First-principles data

| Formula | Symmetry | Case | Functional | Formation enthalpy [eV/atom] |
|---|---|---|---|---|
| VRhGe | Pnma | no spin | r²SCAN | -0.43 |
| MnOs4Ti2V | P4/mmm | - | r²SCAN | -0.47 |